Relaxed structures from a DFT study of H at the Σ9 (221)[1-10] symmetric tilt grain boundary in bcc W

They can include metastable forms and reference structures, such as a clean host or a free molecule. Learned potentials proposed many of the starting structures, and made any amorphous part.

A slab (HW148), relaxed in r2SCAN with the first 21 atoms held:
149
Lattice="11.2041 -6.7224 0 2.2408 6.7224 0 0 0 38.45" pbc="T T F"
W 12.135 0.045 17.846
W 3.333 0.087 17.829
W 10.001 1.436 18.449
W 5.567 1.406 18.485
W 1.035 1.242 18.561
W 9.951 -3.811 18.805
W 7.915 3.011 18.934
W 3.298 2.985 18.987
W 7.59 -1.7 19.504
W 4.804 -1.333 19.755
W 4.493 5.34 19.76
W 1.932 5.364 19.775
W 10.347 -1.648 20.003
W 5.712 3.011 20.547
W 1.056 2.975 20.565
W 7.99 -3.815 20.746
W 3.447 1.26 20.946
W 10.169 -5.329 21.072
W 7.964 1.414 21.062
W 1.169 0.076 21.694
W 5.792 0.073 21.661
H 5.494 -0.972 5.99
W 1.036 0.882 6.51
W 5.506 0.851 6.484
W 10.015 0.877 6.492
W 10.012 -4.414 6.939
W 3.277 2.304 6.946
W 7.753 2.276 6.942
W 7.782 -2.95 7.42
W 12.239 -2.926 7.426
W 5.496 3.78 7.422
W 5.517 -1.463 7.79
W 9.999 -1.459 7.865
W 3.278 5.262 7.876
W 3.27 0.011 8.313
W 7.763 0.015 8.297
W 12.244 0.004 8.296
W 1.035 1.521 8.921
W 5.511 1.519 8.907
W 10.007 1.516 8.905
W 10.005 -3.724 9.441
W 3.276 3.001 9.445
W 7.757 2.995 9.428
W 7.749 -2.221 9.94
W 12.242 -2.224 9.961
W 5.525 4.505 9.952
W 5.516 -0.736 10.479
W 10.003 -0.737 10.475
W 3.279 5.986 10.489
W 10.003 -5.96 11.016
W 3.275 0.768 11.024
W 7.757 0.768 11.007
W 7.761 -4.46 11.56
W 1.04 2.26 11.584
W 5.516 2.267 11.568
W 5.515 -2.958 12.077
W 10.002 -2.967 12.086
W 3.278 3.758 12.102
W 3.273 -1.465 12.611
W 7.763 -1.464 12.591
W 12.244 -1.474 12.618
W 5.514 0.031 13.128
W 10.005 0.022 13.123
W 1.034 0.019 13.151
W 10.004 -5.215 13.665
W 3.275 1.514 13.681
W 7.756 1.525 13.651
W 7.76 -3.716 14.171
W 1.038 3.003 14.217
W 5.519 3.02 14.21
W 5.521 -2.213 14.69
W 10.001 -2.23 14.714
W 3.276 4.488 14.734
W 12.23 -0.764 15.247
W 3.277 -0.743 15.236
W 7.763 -0.724 15.192
W 9.994 0.775 15.737
W 1.032 0.766 15.79
W 5.523 0.805 15.758
W 10.006 -4.491 16.256
W 3.278 2.277 16.313
W 7.762 2.277 16.271
W 7.767 -2.974 16.823
W 12.218 -2.994 16.983
W 5.532 3.773 16.986
W 5.568 -1.461 17.24
W 9.941 -1.487 17.325
W 3.255 5.229 17.32
W 7.78 0.114 17.778
W 10.209 0.098 21.806
W 3.484 -1.485 22.211
W 8.002 -1.487 22.208
W 12.389 -1.497 22.283
W 3.458 3.743 22.513
W 5.729 -2.976 22.588
W 10.187 -2.992 22.704
W 1.236 2.256 23.237
W 5.703 2.262 23.206
W 7.953 -4.476 23.312
W 3.477 0.779 23.728
W 10.206 -5.951 23.807
W 7.95 0.782 23.777
W 5.72 -0.745 24.272
W 10.19 -0.74 24.347
W 3.474 5.962 24.288
W 7.957 -2.214 24.82
W 12.433 -2.237 24.828
W 5.713 4.487 24.783
W 3.473 3.008 25.296
W 7.95 3.013 25.316
W 10.199 -3.714 25.362
W 5.712 1.521 25.839
W 1.239 1.516 25.86
W 10.193 1.518 25.891
W 3.475 0.019 26.358
W 7.95 0.02 26.393
W 12.439 0.018 26.405
W 5.71 -1.473 26.886
W 3.474 5.24 26.888
W 10.197 -1.487 26.963
W 5.71 3.748 27.441
W 7.953 -2.979 27.483
W 12.439 -2.983 27.475
W 10.195 -4.475 28.005
W 3.478 2.247 27.973
W 7.948 2.251 27.984
W 10.184 0.749 28.547
W 1.238 0.756 28.506
W 5.715 0.761 28.502
W 3.472 -0.734 29.02
W 7.949 -0.745 29.041
W 12.44 -0.738 29.048
W 5.703 -2.218 29.546
W 3.479 4.501 29.548
W 10.199 -2.258 29.692
W 7.959 -3.717 30.137
W 1.235 2.997 30.127
W 5.704 2.988 30.153
W 10.195 -5.201 30.552
W 3.477 1.531 30.598
W 7.951 1.545 30.597
W 1.218 0.058 31.038
W 5.722 0.055 31.037
W 10.195 0.067 31.042
W 3.463 -1.41 31.513
W 7.915 -1.395 31.495
W 12.49 -1.408 31.505
W 5.709 -2.862 31.948
W 3.469 3.866 31.958

A slab (HW147), relaxed in r2SCAN with the first 21 atoms held:
148
Lattice="11.2041 -6.7224 0 2.2408 6.7224 0 0 0 38.45" pbc="T T F"
W 12.135 0.045 17.846
W 3.333 0.087 17.829
W 10.001 1.436 18.449
W 5.567 1.406 18.485
W 1.035 1.242 18.561
W 9.951 -3.811 18.805
W 7.915 3.011 18.934
W 3.298 2.985 18.987
W 7.59 -1.7 19.504
W 4.804 -1.333 19.755
W 4.493 5.34 19.76
W 1.932 5.364 19.775
W 10.347 -1.648 20.003
W 5.712 3.011 20.547
W 1.056 2.975 20.565
W 7.99 -3.815 20.746
W 3.447 1.26 20.946
W 10.169 -5.329 21.072
W 7.964 1.414 21.062
W 1.169 0.076 21.694
W 5.792 0.073 21.661
H 6.927 -3.746 5.884
W 1.038 0.892 6.512
W 5.509 0.885 6.525
W 10.086 -4.391 6.968
W 3.266 2.337 6.961
W 7.721 2.36 6.954
W 7.752 -2.934 7.371
W 12.23 -2.913 7.439
W 5.529 3.803 7.436
W 9.989 -1.458 7.919
W 5.505 -1.433 7.882
W 3.279 5.278 7.881
W 3.269 0.01 8.323
W 7.774 0.021 8.33
W 12.241 0.026 8.342
W 10.001 1.496 8.8
W 1.041 1.528 8.924
W 5.505 1.525 8.926
W 9.994 -3.705 9.422
W 7.755 3.002 9.424
W 3.273 3.014 9.453
W 7.754 -2.218 9.949
W 12.24 -2.218 9.972
W 5.518 4.503 9.969
W 5.514 -0.731 10.482
W 9.999 -0.728 10.469
W 3.275 5.995 10.497
W 9.998 -5.956 11.004
W 3.271 0.773 11.033
W 7.758 0.768 10.991
W 7.76 -4.463 11.517
W 1.029 2.269 11.584
W 5.512 2.272 11.581
W 5.513 -2.961 12.08
W 10 -2.963 12.083
W 3.273 3.762 12.111
W 3.273 -1.46 12.622
W 7.759 -1.468 12.588
W 12.237 -1.468 12.622
W 5.514 0.034 13.132
W 10 0.028 13.114
W 1.03 0.025 13.151
W 7.762 1.53 13.647
W 9.994 -5.21 13.66
W 3.271 1.518 13.687
W 7.758 -3.713 14.17
W 1.036 3.006 14.22
W 5.516 3.022 14.214
W 5.521 -2.212 14.691
W 9.997 -2.226 14.71
W 3.272 4.492 14.736
W 12.226 -0.759 15.243
W 3.275 -0.74 15.239
W 7.764 -0.723 15.192
W 9.992 0.776 15.735
W 1.029 0.769 15.79
W 5.523 0.806 15.757
W 10.005 -4.491 16.253
W 3.276 2.278 16.315
W 7.761 2.278 16.268
W 7.767 -2.975 16.818
W 12.217 -2.994 16.984
W 5.531 3.773 16.985
W 5.568 -1.462 17.24
W 9.941 -1.487 17.322
W 3.253 5.229 17.321
W 7.779 0.115 17.777
W 10.209 0.098 21.805
W 3.485 -1.486 22.211
W 8.002 -1.487 22.207
W 12.388 -1.497 22.283
W 3.458 3.743 22.512
W 5.73 -2.976 22.588
W 10.187 -2.993 22.703
W 1.236 2.255 23.237
W 5.703 2.262 23.205
W 7.953 -4.476 23.312
W 3.477 0.779 23.728
W 10.206 -5.952 23.807
W 7.95 0.782 23.777
W 5.72 -0.745 24.272
W 10.19 -0.74 24.346
W 3.474 5.962 24.287
W 7.957 -2.214 24.82
W 12.432 -2.238 24.827
W 5.713 4.486 24.782
W 3.473 3.007 25.296
W 7.95 3.012 25.316
W 10.199 -3.715 25.362
W 5.712 1.521 25.838
W 1.238 1.516 25.86
W 10.193 1.518 25.89
W 3.475 0.019 26.358
W 7.95 0.019 26.393
W 12.439 0.018 26.405
W 5.71 -1.474 26.886
W 3.474 5.239 26.888
W 10.197 -1.488 26.963
W 5.71 3.748 27.441
W 7.953 -2.98 27.483
W 12.438 -2.984 27.475
W 10.195 -4.475 28.005
W 3.478 2.246 27.973
W 7.947 2.25 27.983
W 10.184 0.748 28.547
W 1.238 0.755 28.505
W 5.715 0.76 28.502
W 3.472 -0.735 29.02
W 7.949 -0.746 29.041
W 12.44 -0.739 29.048
W 5.702 -2.218 29.546
W 3.479 4.5 29.548
W 10.199 -2.259 29.692
W 7.959 -3.718 30.137
W 1.235 2.996 30.127
W 5.704 2.987 30.153
W 10.195 -5.202 30.551
W 3.477 1.53 30.598
W 7.95 1.544 30.597
W 1.218 0.058 31.038
W 5.722 0.054 31.037
W 10.195 0.066 31.042
W 3.463 -1.411 31.513
W 7.915 -1.396 31.495
W 12.49 -1.409 31.505
W 5.709 -2.863 31.948
W 3.469 3.865 31.958

A slab (W147), relaxed in r2SCAN with the first 21 atoms held:
147
Lattice="11.2041 -6.7224 0 2.2408 6.7224 0 0 0 38.45" pbc="T T F"
W 12.135 0.045 17.846
W 3.332 0.087 17.829
W 10.001 1.436 18.45
W 5.567 1.406 18.485
W 1.035 1.242 18.561
W 9.951 -3.811 18.805
W 7.915 3.011 18.934
W 3.298 2.985 18.987
W 7.59 -1.7 19.504
W 4.804 -1.333 19.755
W 4.493 5.34 19.76
W 1.932 5.364 19.775
W 10.347 -1.647 20.003
W 5.712 3.011 20.547
W 1.056 2.976 20.565
W 7.99 -3.814 20.746
W 3.447 1.26 20.946
W 10.169 -5.329 21.072
W 7.964 1.414 21.062
W 1.169 0.076 21.694
W 5.792 0.073 21.661
W 1.027 0.887 6.516
W 5.516 0.881 6.524
W 10.047 -4.391 6.971
W 3.264 2.332 6.957
W 7.723 2.343 6.976
W 7.759 -2.918 7.435
W 12.223 -2.922 7.438
W 5.526 3.795 7.432
W 9.996 -1.46 7.926
W 5.518 -1.44 7.872
W 3.278 5.27 7.872
W 3.267 0.003 8.311
W 7.764 0.023 8.336
W 12.239 0.015 8.344
W 10.002 1.482 8.787
W 1.04 1.52 8.923
W 5.507 1.523 8.923
W 10 -3.72 9.431
W 3.274 3.007 9.447
W 7.754 2.996 9.43
W 7.75 -2.232 9.932
W 12.242 -2.226 9.97
W 5.519 4.502 9.963
W 5.512 -0.733 10.481
W 9.999 -0.735 10.471
W 3.278 5.988 10.492
W 9.998 -5.964 11.005
W 3.272 0.769 11.028
W 7.76 0.76 10.995
W 7.761 -4.47 11.521
W 1.033 2.263 11.585
W 5.514 2.269 11.579
W 5.517 -2.964 12.08
W 9.999 -2.969 12.084
W 3.275 3.758 12.108
W 3.274 -1.464 12.619
W 7.76 -1.47 12.594
W 12.238 -1.473 12.622
W 1.031 0.021 13.149
W 5.515 0.031 13.13
W 10.002 0.024 13.116
W 7.762 1.528 13.649
W 9.996 -5.215 13.661
W 3.273 1.514 13.685
W 7.76 -3.718 14.17
W 1.037 3.002 14.217
W 5.517 3.019 14.212
W 5.52 -2.214 14.691
W 9.999 -2.23 14.712
W 3.274 4.489 14.735
W 12.227 -0.763 15.244
W 3.275 -0.743 15.237
W 7.764 -0.726 15.19
W 9.993 0.773 15.736
W 1.031 0.766 15.789
W 5.524 0.803 15.757
W 10.006 -4.494 16.253
W 3.278 2.276 16.314
W 7.761 2.275 16.268
W 7.768 -2.976 16.818
W 12.218 -2.996 16.985
W 5.531 3.772 16.987
W 5.569 -1.463 17.239
W 9.941 -1.488 17.322
W 3.254 5.228 17.32
W 7.78 0.114 17.778
W 10.209 0.098 21.805
W 3.485 -1.485 22.211
W 8.002 -1.487 22.207
W 12.388 -1.497 22.283
W 3.458 3.743 22.512
W 5.73 -2.976 22.588
W 10.187 -2.992 22.703
W 1.236 2.255 23.237
W 5.703 2.262 23.205
W 7.953 -4.476 23.312
W 3.477 0.779 23.728
W 10.206 -5.951 23.806
W 7.95 0.782 23.777
W 5.721 -0.745 24.272
W 10.19 -0.74 24.346
W 3.474 5.962 24.287
W 7.957 -2.214 24.82
W 12.432 -2.237 24.827
W 5.713 4.487 24.782
W 3.473 3.007 25.296
W 7.95 3.012 25.315
W 10.199 -3.714 25.362
W 5.712 1.521 25.838
W 1.238 1.516 25.86
W 10.193 1.518 25.89
W 3.475 0.019 26.358
W 7.95 0.02 26.393
W 12.439 0.018 26.405
W 5.71 -1.474 26.886
W 3.474 5.239 26.888
W 10.197 -1.488 26.963
W 5.71 3.748 27.441
W 7.953 -2.98 27.483
W 12.438 -2.983 27.475
W 10.195 -4.475 28.005
W 3.478 2.247 27.973
W 7.948 2.251 27.983
W 10.184 0.749 28.547
W 1.238 0.756 28.505
W 5.715 0.76 28.502
W 3.472 -0.734 29.02
W 7.949 -0.745 29.041
W 12.44 -0.738 29.048
W 5.703 -2.218 29.546
W 3.479 4.5 29.548
W 10.199 -2.258 29.692
W 7.959 -3.717 30.137
W 1.235 2.996 30.127
W 5.704 2.987 30.153
W 10.195 -5.201 30.551
W 3.477 1.53 30.598
W 7.95 1.544 30.597
W 1.218 0.058 31.038
W 5.722 0.055 31.037
W 10.195 0.067 31.042
W 3.463 -1.411 31.513
W 7.915 -1.395 31.495
W 12.49 -1.408 31.505
W 5.709 -2.862 31.948
W 3.469 3.865 31.958
